DFT results

Q: What does r2SCAN give for tetragonal NdCoIn₅ in P4/mmm?
A: The mean Bader basin volume (Nd) is 20.9 Å³, the mean Bader basin volume (Co) is 16.0 Å³ and the mean Bader basin volume (In) is 24.4 Å³.